Calculated properties

DFT (r2SCAN) predicts that Zr4Ta2C5 (space group C2/m) has a formation energy of -0.9 eV/atom.